- two-dimensional MoS<sub>2</sub> monolayer, one impact of a neutral 25 eV Ar atom, incident along the normal, aimed at a point 0.1 Å from the middle of the widest gap between the top atoms, on a line that passes 1.73 Å from S at the top and 1.87 Å from S at the top, slab at 0 K, at the moment of the greatest force on the projectile: r2SCAN molecular dynamics (remark: one trajectory, not a mean) force on the bombarding species 13.9 eV/Å, separation between the projectile and its nearest S neighbour 2.01 angstrom, height of the topmost host atom minus that of the projectile -0.69 angstrom, instantaneous projectile kinetic energy 12.31 eV
- amorphous SiO2 with 4.1 Si-CH3 per nm², one impact of a neutral 25 eV Ar atom, incident along the normal, aimed at a point 0.1 Å from the highest Si atom, on a line that passes 1.28 Å from H 1.7 Å above the top and 1.40 Å from C 0.8 Å above the top, slab at 0 K, at the moment of the greatest force on the projectile: r2SCAN molecular dynamics (remark: one trajectory, not a mean; a learned potential made the glass) force on the bombarding species 32.2 eV/Å, separation between the projectile and its nearest Si neighbour 1.62 angstrom, height of the topmost host atom minus that of the projectile -0.98 angstrom
- adsorbate-free W(100), one impact of a neutral 15 eV He atom, incident along the normal, on a line that passes 0.77 Å from W at the top and 1.23 Å from W 1.5 Å below the top, slab at 0 K, at the moment of the greatest force on the projectile: r2SCAN molecular dynamics (remark: one trajectory, not a mean) force on the bombarding species 42.5 eV/Å, separation between the projectile and its nearest W neighbour 1.19 angstrom, height of the topmost host atom minus that of the projectile -0.79 angstrom, instantaneous projectile kinetic energy 5.18 eV
- slab of Si<sub>0.5</sub>Ge<sub>0.5</sub>(100)-(2×1) with one Cl at each end of every surface dimer, one impact of a neutral 50 eV Ar atom, incident along the normal, aimed at a point 0.1 Å from the middle of the widest gap between the top atoms, on a line that passes 1.85 Å from Ge 1.2 Å below the top and 0.23 Å from Ge 2.5 Å below the top, slab at 0 K, at the moment of the greatest force on the projectile: r2SCAN molecular dynamics (remark: one trajectory, not a mean) force on the bombarding species 105.3 eV/Å, separation between the projectile and its nearest Ge neighbour 1.35 angstrom, instantaneous projectile kinetic energy 6.62 eV
- adsorbate-free Pt(111), one impact of a neutral 6.8 eV Xe atom, incident angle 45° (0° = normal), undeflected path 0.89 Å from one Pt and 1.11 Å from a second, both in the topmost layer, sample at 0 K, frame with the highest force on the projectile: r2SCAN molecular dynamics (remark: one trajectory, not a mean) force on the bombarding species 14.2 eV/Å, separation between the projectile and its nearest Pt neighbour 2.12 angstrom, height of the topmost host atom minus that of the projectile -1.94 angstrom, instantaneous projectile kinetic energy 2.62 eV
- bare monoclinic HfO2(-111), one impact of a neutral 50 eV Ar atom, incident along the normal, aimed at a point 0.1 Å from the highest atom, which is O, on a line that passes 0.10 Å from O at the top and 1.82 Å from Hf 0.9 Å below the top, slab at 0 K, at the moment of the greatest force on the projectile: r2SCAN molecular dynamics (remark: one trajectory, not a mean) force on the bombarding species 34.6 eV/Å, separation between the projectile and its nearest O neighbour 1.35 angstrom, height of the topmost host atom minus that of the projectile -0.65 angstrom, instantaneous projectile kinetic energy 14.00 eV
- adsorbate-free Cu(111), one impact of a neutral 25 eV F atom, snapshot at peak force on a projectile launched straight down at a 0 K slab, toward a spot 0.1 Å from the highest Cu atom, on a line 0.10 Å from a top Cu and 1.36 Å from another Cu 2.1 Å below the top: r2SCAN molecular dynamics (remark: the pseudopotentials make the closest collision's repulsion too low; one trajectory, not a mean) force on the bombarding species 118.2 eV/Å, separation between the projectile and its nearest Cu neighbour 1.08 angstrom, height of the topmost host atom minus that of the projectile -1.01 angstrom, instantaneous projectile kinetic energy 0.62 eV
- F-passivated 2×1 Si(100) surface with each dimer atom capped by a single F, one impact of a neutral 25 eV Ar atom, incident along the normal, aimed at a point 0.1 Å from the highest atom, which is F, on a line that passes 0.11 Å from F 1.5 Å above the top and 0.60 Å from Si at the top, slab at 0 K, at the moment of the greatest force on the projectile: r2SCAN molecular dynamics (remark: one trajectory, not a mean) force on the bombarding species 32.2 eV/Å, separation between the projectile and its nearest F neighbour 1.52 angstrom, height of the topmost host atom minus that of the projectile -2.70 angstrom, instantaneous projectile kinetic energy 7.23 eV